Simulation summary

Calculations on the Au interstitial in rhombohedral FOY (R-3m) with DFT-HSE06 yield a distance from the Au atom to its nearest neighbour, O (charge +4) of 2.02 Å, a distance from the Au atom to its nearest neighbour, O (charge +3) of 2.01 Å and a distance from the Au atom to its nearest neighbour, O (charge +1) of 2.06 Å.
Calculations on the recoil ejection of AlF from the surface of initially bare Al(111), then modified (added F: 10.9 per nm²) (kick along the outward normal to the group AlF as a whole, which has 4 Al-F bonds to the surface and whose Al lies 1.55 Å below the highest atom, 0.83 nm² cell at 0 K, one trajectory after a recoil of 8.323 eV, the departing fragment being the kicked atoms with any ligands that hung on them, less any that have broken away) with r2SCAN molecular dynamics yield a force pulling the departing fragment back (at 9.01 fs) of 5.73 eV/Å, a force pulling the departing fragment back (at 21.26 fs) of 5.45 eV/Å, a force pulling the departing fragment back (at 36.84 fs) of 1.98 eV/Å, a force pulling the departing fragment back (at 59.1 fs) of 0.79 eV/Å, a force pulling the departing fragment back (at 86.66 fs) of 0.93 eV/Å and a force pulling the departing fragment back (at 119.35 fs) of -0.08 eV/Å.
With DD-PBE0 on HSE06 geometries, we obtain for the complex formed by F incorporated on the O sublattice and Zn incorporated on the Al sublattice in corundum (Al₂O₃) (charge -1, spin 1/2, about C1 symmetry, nucleus: O with 3 Al at 1.81 to 1.90 Å and 1 Zn at 1.93 Å, 1.93 Å from the atom with the most spin) (remark: this charge is never the stable one) an isotropic ¹⁷O hyperfine coupling a of -67.6 MHz, an axial ¹⁷O hyperfine coupling b (A∥ = a + 2b) of -6.39 MHz, a quadrupole coupling eQVzz/h of ¹⁷O of 1.91 MHz and a net spin on the atom (in its Voronoi cell) of 0.045 electrons.
Calculations on diffusion of subsurface Cl toward the Al/Ni-terminated NiAl(110) surface (chlorine at 1.4 atoms/nm², subsurface-to-surface, from the lowest-energy site 2.15–4.3 Å deep to the lowest-energy surface site) with BEEF-vdW on rescaled rev-vdW-DF2 geometries (remark: not checked against measurements; the saddle leads to a state with a displaced host atom; not the effective barrier, as the route passes a lower minimum that would trap the atom) yield an energy of the saddle point relative to the starting site (without zero-point energy) of 0.04 eV.
With DFT-r2SCAN, we obtain for a Ge vacancy near the interface of coherently strained Ge on Si(001) (on the Ge side, 3.6 Å from interface 1, site with 4 Ge nearest neighbors, Fermi level at the Ge valence band maximum, Ge reservoir) (remark: one site in one model; not checked against measurements) a formation energy (charge 0) of 1.70 eV, a formation energy (charge -1) of 1.57 eV and a formation energy (charge -2) of 1.64 eV.
With transition-state theory with Eckart tunneling on r2SCAN-D4//ωB97X-D3(BJ), we obtain for the addition WOCl₄(g) + HF(g) → W(OH)Cl₄F(g) (remark: not checked against measurements; may be far slower at low pressure) a log10 of the rate constant in cm³ molecule⁻¹ s⁻¹ (100 °C, high-pressure limit) of -20.7, a log10 of the rate constant in cm³ molecule⁻¹ s⁻¹ (200 °C, high-pressure limit) of -19.1, a log10 of the rate constant in cm³ molecule⁻¹ s⁻¹ (300 °C, high-pressure limit) of -18.1 and a log10 of the rate constant in cm³ molecule⁻¹ s⁻¹ (400 °C, high-pressure limit) of -17.3.
With rev-vdW-DF2 on r2SCAN+rVV10 geometries, we obtain for one NO molecule on free-standing graphene with a six-atom hole (one ring) whose 6 rim atoms each carry one H (remark: r2SCAN+rVV10 missed its lab check on the few such cases measured; bonds of the sheet break open; the molecule pulls one of the sheet's atoms from its place; one such state, which may not be the lowest) an energy relative to the free gas (chemisorbed) of 0.143 eV.
Calculations on Pd on In's site in bixbyite In2O3 (Ia-3) (charge 0, spin 1/2, on the In site with 6 O at a mean 2.18 Å, about Ci symmetry, nucleus: O with 1 Pd at 2.06 Å and 3 In at 2.18 to 2.24 Å, 2.06 Å from the atom with the most spin, mean of 2 alike) with DFT-HSE06 yield a principal ¹⁷O hyperfine value (smallest in size) of -10.1 MHz, a principal ¹⁷O hyperfine value (middle in size) of -10.2 MHz, a principal ¹⁷O hyperfine value (largest in size) of -19.1 MHz and a core-polarization part of the isotropic ¹⁷O hyperfine coupling of 1.70 MHz.